{"formula": "clean (111) face of In2O3 in the bixbyite structure", "case": "etch step CCl4(g) → CCl3 (near the surface, with no covalent bond to it) + Cl (on 2 In), where the CCl3 is held as a cation (CCl4 breaking its C-Cl bond), computational cell spanning 1.78 nm² in the surface plane", "xc": "r2SCAN+rVV10", "remark": "not checked against measurements", "E_ads of the reactant (negative if bound) [eV]": -0.89, "energy of reaction (infinitely separated reactants to product) [eV]": -0.49}